DFT results

Calculations on N24Re10Ta5Ti (space group C2, monoclinic) with DFT (r2SCAN) yield a volume of 11.0 Å³/atom.
Calculations on Na2P (space group P-6m2, hexagonal) with DFT (r2SCAN) yield a volume of 23.8 Å³/atom.
Calculations on CoFe2Ir (space group Fm-3m, cubic) with DFT (r2SCAN) yield a volume of 12.7 Å³/atom.
Calculations on Zn16IrP7N24 (space group Pm) with r2SCANh yield a volume of 10.6 Å³/atom.
With DFT (r2SCAN), we obtain for Cs2NiPd29S4 (space group P1) a volume of 18.3 Å³/atom.
Calculations on CaCu12Se24Si6Sr5 (space group C2, monoclinic) with r2SCANh yield a volume of 23.3 Å³/atom.
With r2SCAN+rVV10, we obtain for P2Sn2Sr (space group R-3m, rhombohedral) a volume of 25.8 Å³/atom.
With hybrid DFT (HSE06), we obtain for Bi3Ca2Gd3O13Te (space group C2/m, monoclinic) a volume of 18.2 Å³/atom.